First-principles data

According to HSE06 (unrelaxed), a-Ti0.50Si0.50/Si interface model 14 with Ga_Si in plane 3 (site 4, 4 Si in the first shell) has an energy change on segregation from the bulk of -1.03 eV and a ΔΦBn of 0.416 eV.